| formula | case | method | remark | result |
|---|---|---|---|---|
| O-vacancy defect with NH added, near the a-SiO2/a-InGaZnO4 heterointerface | 3.3 Å into the amorphous InGaZnO4 from interface 1 | TASK | one site in one model; a metastable level in HSE06; the glass itself may hold the carrier; the same calculation in HSE06 missed its lab check | defect level (+1/0) above E_V of a-InGaZnO4 0.25 eV |
| V_O near the a-Al2O3/a-InGaZnO4 interface | 1.5 Å into the amorphous InGaZnO4 from interface 1, at a site bonded to 1 Ga + 2 In | HSE06 | one site in one model; a metastable level; the glass itself may hold the carrier; the carrier is trapped on other atoms nearby; this method missed its lab check | defect level (+1/0) above E_V of a-InGaZnO4 2.54 eV; trap depth below the conduction band of amorphous InGaZnO4, +1/0 transition 0.08 eV; defect level (+1/0) above E_V of a-Al2O3 2.14 eV; trap depth below the conduction band of amorphous Al2O3, +1/0 transition 3.30 eV |